Computed values

crystal & space group & case & method & remark & electron affinity (EA) [eV] \\
\hline
CaMgS2 & - & (001) film, about 8 Å thick (on the ordered crystal's own axes) & r²SCAN & - & 1.6 \\
vacancy-ordered double perovskite cesium zirconium chloride & - & (111) facet, slab thickness = 12.0 Å & r²SCAN & - & 3.0 \\
Tl2Cu2ZrS4 & C2/m & (010) surface, 3.7 Å film & HSE06 & - & 4.0 \\
tetragonal barium thioaluminate & I422 & (100) facet, slab thickness = 7.7 Å & HSEsol+SOC & - & 2.6 \\
CaTiF6 & - & (001) film, about 8 Å thick, with Cl for the outermost F & HSE12s & - & 4.4 \\
VPtSSe3 & Cm & sheet, 1 layer & rVV10 & doubtful & 5.2 \\
Rb3AuSn4 & Pmmn & (100) surface, 17.7 Å film & PBEsol & - & 2.9 \\
elpasolite Rb2NaCrF6 & - & (110) facet, slab thickness = 11.9 Å & PBEsol & - & 2.7 \\
orthorhombic silver indium sulfide & Pmn21 & (100) facet, slab thickness = 10.3 Å & BEEF-vdW & - & 4.9 \\
LiCl & P63/mmc & (11-20) surface, 10.6 Å film & r²SCAN & - & 1.3 \\
monoclinic Bi3AsS3 & P21/m & (010) facet, slab thickness = 10.3 Å & HISS & - & 4.5 \\
orthorhombic Pb2SnSSe2 & Imm2 & (100) facet, slab thickness = 4.2 Å & r²SCAN & - & 3.2 \\
Rb2PdI6 & I4/m & (101) surface, 19.0 Å film & BLYP & - & 4.9 \\
tetragonal Hg2ZnSTe2 & I-4m2 & (100) facet, slab thickness = 8.7 Å & HSE06 & - & 4.2 \\
orthorhombic zinc diphosphide & Pna21 & (100) facet, slab thickness = 9.2 Å & HISS & - & 3.3 \\
rhombohedral CuInO3 & R3m & (11-20) facet, slab thickness = 10.2 Å & OFR2 & doubtful: the cells may differ in a second way, such as a distortion that only some of them made, so their differences needn't come from the stated change & 5.6 \\